{"formula": "Y₄NiPt₃Sb₄", "sg": "P4̄3m, #215", "xc": "PBE", "mass per unit volume [g/cm^3]": 8.740, "mean nearest-neighbor separation [Å]": 2.810, "length of lattice vector a [Å]": 6.561, "average distance from Ni to its 8 nearest neighbors [Å]": 2.795, "average distance from Pt to its 8 nearest neighbors [Å]": 2.857}
{"formula": "TaW₃C₄", "sg": "Pm3̄m, #221", "xc": "PBEsol", "mass per unit volume [g/cm^3]": 15.56, "mean nearest-neighbor separation [Å]": 2.183, "length of lattice vector a [Å]": 4.367, "average distance from Ta to its 6 nearest neighbors [Å]": 2.183, "average distance from W to its 6 nearest neighbors [Å]": 2.183}
{"formula": "ordered In₂Te₁.₅S₁.₅", "sg": "P1, #1", "xc": "PBEsol", "mass per unit volume [g/cm^3]": 5.084, "mean nearest-neighbor separation [Å]": 2.543, "length of lattice vector a [Å]": 7.083, "b lattice parameter [Å]": 7.214, "c lattice constant [Å]": 7.215, "average distance from S to its 2 nearest neighbors [Å]": 2.458}
{"formula": "ordered Cs₄.₅K₁.₅InAs₃", "sg": "Pm, #6", "xc": "PBE", "mass per unit volume [g/cm^3]": 3.960, "mean nearest-neighbor separation [Å]": 3.205, "length of lattice vector a [Å]": 10.84, "b lattice parameter [Å]": 6.373, "c lattice constant [Å]": 12.37, "conventional unit cell angle β [°]": 101.9}
{"formula": "La₈O₄Se₇S", "sg": "P1, #1", "xc": "PBEsol", "mass per unit volume [g/cm^3]": 6.206, "mean nearest-neighbor separation [Å]": 2.624, "length of lattice vector a [Å]": 7.349, "b lattice parameter [Å]": 7.384, "c lattice constant [Å]": 8.808, "average distance from Se to its 4 nearest neighbors [Å]": 3.026}
{"formula": "ordered Hg₀.₄Mg₀.₃Zn₀.₃S₀.₄Te₀.₆", "sg": "Pm, #6", "xc": "PBEsol", "mass per unit volume [g/cm^3]": 5.762, "mean nearest-neighbor separation [Å]": 2.584, "length of lattice vector a [Å]": 7.465, "b lattice parameter [Å]": 4.288, "c lattice constant [Å]": 17.89, "conventional unit cell angle β [°]": 98.50}
{"formula": "ordered K₀.₅Rb₀.₅LaSn₂O₆", "sg": "I4/mmm, #139", "xc": "PBE", "mass per unit volume [g/cm^3]": 6.350, "mean nearest-neighbor separation [Å]": 2.215, "length of lattice vector a [Å]": 5.813, "c lattice constant [Å]": 16.55, "average distance from Rb to its 12 nearest neighbors [Å]": 3.059, "average distance from K to its 12 nearest neighbors [Å]": 3.052}
{"formula": "Ta2C", "sg": "P-31m", "xc": "PBE", "mass per unit volume [g/cm^3]": 14.85, "mean nearest-neighbor separation [Å]": 2.186, "length of lattice vector a [Å]": 5.420, "c lattice constant [Å]": 4.932, "average distance from C to its 6 nearest neighbors [Å]": 2.189, "measured": "Ta2C (P-3m1): density = 15.2 g/cm³"}
{"formula": "ordered SnS₁.₂₅Te₀.₅Se₀.₂₅", "sg": "Pm, #6", "xc": "PBE+D3(BJ)", "mass per unit volume [g/cm^3]": 5.317, "mean nearest-neighbor separation [Å]": 2.668, "length of lattice vector a [Å]": 6.597, "b lattice parameter [Å]": 3.759, "c lattice constant [Å]": 12.21, "conventional unit cell angle β [°]": 90.19}
{"formula": "InGa₃Al₂P₂As₄", "sg": "P1, #1", "xc": "PBEsol", "mass per unit volume [g/cm^3]": 4.514, "mean nearest-neighbor separation [Å]": 2.409, "length of lattice vector a [Å]": 6.927, "b lattice parameter [Å]": 6.928, "c lattice constant [Å]": 6.934, "average distance from In to its 4 nearest neighbors [Å]": 2.578}
{"formula": "ZrSiN₂O", "sg": "Cm, #8", "xc": "PBEsol", "mass per unit volume [g/cm^3]": 3.813, "mean nearest-neighbor separation [Å]": 1.778, "length of lattice vector a [Å]": 5.493, "b lattice parameter [Å]": 9.833, "c lattice constant [Å]": 5.343, "conventional unit cell angle β [°]": 99.58}
{"formula": "Y₄P₂Se₃", "sg": "P6̄m2, #187", "xc": "r2SCAN", "mass per unit volume [g/cm^3]": 4.463, "mean nearest-neighbor separation [Å]": 2.811, "length of lattice vector a [Å]": 8.496, "c lattice constant [Å]": 3.895, "average distance from P to its 6 nearest neighbors [Å]": 3.132}
{"formula": "tetragonal strontium stannate", "sg": "I4/mcm, #140", "xc": "PBE", "mass per unit volume [g/cm^3]": 6.136, "mean nearest-neighbor separation [Å]": 2.189, "length of lattice vector a [Å]": 5.742, "c lattice constant [Å]": 8.348, "average distance from Sn to its 6 nearest neighbors [Å]": 2.083, "measured": "SrSnO3 (orthorhombic, Pnma): density = 6.56 g/cm³ (powder, X-ray density)"}
{"formula": "Sn2Pb2SiGe5", "sg": "C2", "xc": "PBEsol", "mass per unit volume [g/cm^3]": 6.194, "mean nearest-neighbor separation [Å]": 2.543, "length of lattice vector a [Å]": 13.53, "b lattice parameter [Å]": 6.080, "c lattice constant [Å]": 9.576, "conventional unit cell angle β [°]": 134.8}
{"formula": "In₆Te₂Se₃S", "sg": "Cm, #8", "xc": "PBE+D3(BJ)", "mass per unit volume [g/cm^3]": 6.172, "mean nearest-neighbor separation [Å]": 2.712, "length of lattice vector a [Å]": 11.96, "b lattice parameter [Å]": 4.212, "c lattice constant [Å]": 13.80, "conventional unit cell angle β [°]": 110.2}
{"formula": "Sc₄AlGaN₆", "sg": "Cm, #8", "xc": "PBEsol", "mass per unit volume [g/cm^3]": 4.770, "mean nearest-neighbor separation [Å]": 2.151, "length of lattice vector a [Å]": 15.97, "b lattice parameter [Å]": 3.094, "c lattice constant [Å]": 5.358, "conventional unit cell angle β [°]": 108.6}